Calculated properties

| Crystal | System | Theory | Remark | ²H C_Q [MHz] | EFG asymmetry parameter η |
|---|---|---|---|---|---|
| amorphous GaZnO_x (Ga/Zn = 2/1) | H atom (neighbours Zn at 1.72 Å (which has 3 O), Zn at 1.81 Å (4 O), Zn at 1.92 Å (4 O); nearest O at 2.60 and 2.65 Å) at interstitial H (charge -1; as H on metal; nearest metals Zn at 1.7 Å, Zn at 1.8 Å, Zn at 1.9 Å, Ga at 3.1 Å and Ga at 3.5 Å) | LAK on r²SCAN geometries | such values missed their lab check, which had only other elements; a learned potential made the glass; usually not the lowest form at this charge; includes a lasting rearrangement of the glass | 0.048 | 0.60 |
| low-density amorphous InGaZnO$_4$ (5.53 g/cm³) | H atom (neighbours Ga at 1.62 Å (which has 4 O), Zn at 2.02 Å (4 O); nearest O at 2.44 and 2.46 Å) at interstitial H (charge -1; as H on metal; nearest metals Ga at 1.6 Å, Zn at 2.0 Å, Ga at 2.6 Å, Zn at 3.1 Å and In at 3.2 Å) | HSE06 on r²SCAN geometries | such values missed their lab check, which had only other elements; a learned potential made the glass; usually not the lowest form at this charge | 0.054 | 0.46 |
| non-crystalline In–Ga–Zn oxide with [In]:[Ga]:[Zn] = 2:1:3 | H atom (of a hydroxyl; nearest O at 1.012 and 1.53 Å; its O has Zn at 1.98 Å (which has 4 O), In at 2.17 Å (4 O), In at 2.21 Å (6 O)) at interstitial H (charge -1; as a hydroxyl; nearest metals Zn at 2.4 Å, Ga at 2.5 Å, In at 2.7 Å, In at 2.7 Å and In at 2.7 Å) | LAK on r²SCAN geometries | such values missed their lab check, which had only other elements; a learned potential made the glass; metals trap two of the electrons, and in HSE06 such forms are almost never as stable as charge +1; includes a lasting rearrangement of the glass | 0.157 | 0.04 |
| amorphous InZnO_x (In/Zn = 1/3) | H atom (of a hydroxyl; nearest O at 0.974 and 2.11 Å; its O has Zn at 2.08 Å (which has 4 O), Zn at 2.09 Å (4 O), In at 2.32 Å (5 O)) at an O vacancy holding two H (charge +2; as one H on metal and a hydroxyl; the missing O was bonded to 3 In and 1 Zn; nearest metals Zn at 2.1 Å, In at 2.1 Å, In at 2.2 Å, In at 2.7 Å and Zn at 2.8 Å) | HSE06 on r²SCAN geometries | such values missed their lab check, which had only other elements; a learned potential made the glass | 0.268 | 0.05 |
| non-crystalline In–Ga–Zn oxide with [In]:[Ga]:[Zn] = 2:1:1 | H atom (of a hydroxyl; nearest O at 1.006 and 1.60 Å; its O has Zn at 1.97 Å (which has 4 O), Zn at 2.02 Å (4 O), In at 2.24 Å (6 O)) at interstitial H (charge +1; as a hydroxyl; nearest metals Zn at 2.2 Å, Ga at 2.4 Å, Zn at 2.4 Å, In at 2.6 Å and In at 2.8 Å) | LAK on r²SCAN geometries | such values missed their lab check, which had only other elements; a learned potential made the glass | 0.169 | 0.08 |
| non-crystalline In–Ga–Zn oxide with [In]:[Ga]:[Zn] = 1:1:2 | H atom (neighbours Zn at 1.80 Å (which has 3 O), In at 1.80 Å (3 O); nearest O at 2.85 and 2.96 Å) at an O vacancy holding two H (charge +2; as one H on metal and a hydroxyl; the missing O was bonded to 1 In, 1 Ga and 2 Zn; nearest metals In at 2.0 Å, Zn at 2.2 Å, Zn at 2.4 Å, Ga at 2.6 Å and Zn at 3.5 Å) | LAK on r²SCAN geometries | such values missed their lab check, which had only other elements; a learned potential made the glass; includes a lasting rearrangement of the glass | 0.055 | 0.48 |
| amorphous GaZnO_x (Ga/Zn = 1/1) | H atom (neighbours Zn at 1.68 Å (which has 3 O), Zn at 1.75 Å (3 O); nearest O at 2.79 and 2.90 Å) at an O vacancy holding one H (charge +1; as H on metal; the missing O was bonded to 2 Ga and 2 Zn; nearest metals Zn at 1.6 Å, Zn at 1.9 Å, Ga at 3.1 Å, Zn at 3.1 Å and Ga at 3.2 Å) | HSE06 on r²SCAN geometries | such values missed their lab check, which had only other elements; a learned potential made the glass; includes a lasting rearrangement of the glass | 0.056 | 0.49 |
| amorphous InZnO_x (In/Zn = 1/1) | H atom (neighbours Zn at 1.77 Å (which has 3 O), In at 1.86 Å (5 O); nearest O at 2.61 and 2.64 Å; H at 2.19 Å) at an O vacancy holding two H (charge 0; as two H on metals; the missing O was bonded to 3 In and 1 Zn; nearest metals Zn at 1.9 Å, In at 2.1 Å, In at 2.2 Å, In at 2.7 Å and Zn at 3.2 Å) | LAK on r²SCAN geometries | such values missed their lab check, which had only other elements; a learned potential made the glass | 0.065 | 0.13 |
| non-crystalline In–Ga–Zn oxide with [In]:[Ga]:[Zn] = 1:3:6 | H atom (neighbours Zn at 1.71 Å (which has 3 O), In at 1.84 Å (5 O); nearest O at 2.43 and 2.69 Å) at interstitial H (charge -1; as H on metal; nearest metals Zn at 1.7 Å, In at 1.8 Å, In at 2.7 Å, Zn at 3.3 Å and In at 3.4 Å) | r²SCAN | such values missed their lab check, which had only other elements; a learned potential made the glass; usually not the lowest form at this charge | 0.073 | 0.17 |
| non-crystalline In–Ga–Zn oxide with [In]:[Ga]:[Zn] = 5:1:3 | H atom (neighbours Ga at 1.72 Å (which has 3 O), Zn at 1.77 Å (3 O); nearest O at 2.77 and 2.86 Å) at an O vacancy holding one H (charge +1; as H on metal; the missing O was bonded to 1 Ga and 2 Zn; nearest metals Ga at 1.9 Å, Zn at 2.0 Å, Zn at 2.3 Å, In at 3.0 Å and Ga at 3.4 Å) | r²SCAN | such values missed their lab check, which had only other elements; a learned potential made the glass | 0.060 | 0.34 |
| amorphous InZnO_x (In/Zn = 1/5) | H atom (neighbours Zn at 1.63 Å (which has 3 O), Zn at 1.78 Å (2 O); nearest O at 2.78 and 2.92 Å) at an O vacancy holding one H (charge -1; as H on metal; the missing O was bonded to 4 Zn; nearest metals Zn at 1.8 Å, Zn at 1.9 Å, Zn at 2.2 Å, Zn at 2.8 Å and Zn at 3.4 Å) | r²SCAN | such values missed their lab check, which had only other elements; a learned potential made the glass; it may ionize in a larger cell; metals trap two of the electrons, and in HSE06 such forms are almost never as stable as charge +1 | 0.066 | 0.25 |
| amorphous In-Ga-Zn oxide (In:Ga:Zn = 3:1:2) | H atom (neighbours In at 1.98 Å (which has 4 O), In at 2.08 Å (5 O); nearest O at 2.53 and 2.58 Å) at an O vacancy holding one H (charge -1; as H on metal; the missing O was bonded to 3 In and 1 Zn; nearest metals In at 1.7 Å, In at 2.1 Å, In at 2.5 Å, In at 2.7 Å and Zn at 3.7 Å) | LAK on r²SCAN geometries | such values missed their lab check, which had only other elements; a learned potential made the glass; it may ionize in a larger cell; metals trap two of the electrons, and in HSE06 such forms are almost never as stable as charge +1 | 0.038 | 0.14 |
| non-crystalline In–Ga–Zn oxide with [In]:[Ga]:[Zn] = 4:1:1 | H atom (neighbours In at 1.85 Å (which has 5 O), In at 1.97 Å (5 O); nearest O at 2.46 and 2.50 Å) at an O vacancy holding one H (charge -1; as H on metal; the missing O was bonded to 4 In; nearest metals Ga at 1.7 Å, In at 1.7 Å, In at 1.8 Å, In at 3.2 Å and Zn at 3.6 Å) | r²SCAN | such values missed their lab check, which had only other elements; a learned potential made the glass; it may ionize in a larger cell; metals trap two of the electrons, and in HSE06 such forms are almost never as stable as charge +1 | 0.061 | 0.05 |
| glassy In$_2$O$_3$ | H atom (of a hydroxyl; nearest O at 0.989 and 1.84 Å; its O has In at 2.14 Å (which has 5 O), In at 2.25 Å (6 O)) at interstitial H (charge +1; as a hydroxyl; nearest metals In at 2.7 Å, In at 2.7 Å, In at 2.8 Å, In at 3.1 Å and In at 3.3 Å) | r²SCAN | such values missed their lab check, which had only other elements; a learned potential made the glass; includes a lasting rearrangement of the glass | 0.223 | 0.03 |
| glassy Ga$_2$O$_3$ | H atom (of a hydroxyl; nearest O at 1.001 and 1.58 Å; its O has Ga at 1.97 Å (which has 5 O), Ga at 2.14 Å (5 O), Ga at 2.16 Å (4 O)) at interstitial H (charge -1; as a hydroxyl; nearest metals Ga at 2.6 Å, Ga at 2.6 Å, Ga at 2.8 Å, Ga at 2.8 Å and Ga at 2.9 Å) | LAK on r²SCAN geometries | such values missed their lab check, which had only other elements; a learned potential made the glass; metals trap two of the electrons, and in HSE06 such forms are almost never as stable as charge +1 | 0.183 | 0.07 |
| amorphous In-Ga-Zn oxide (In:Ga:Zn = 2:2:1) | H atom (neighbours In at 1.75 Å (which has 4 O); nearest O at 2.50 and 2.70 Å) at interstitial H (charge -1; as H on metal; nearest metals In at 1.8 Å, Ga at 2.7 Å, In at 2.9 Å, Ga at 3.3 Å and Ga at 3.7 Å) | LAK on r²SCAN geometries | such values missed their lab check, which had only other elements; a learned potential made the glass; usually not the lowest form at this charge; includes a lasting rearrangement of the glass | 0.058 | 0.06 |